DFT results

formula, system, theory, substitution energy [eV]
β-GaSe, "vanadium dopant on a Ga site, 1 in 16", r²SCAN+D3(BJ), 1.02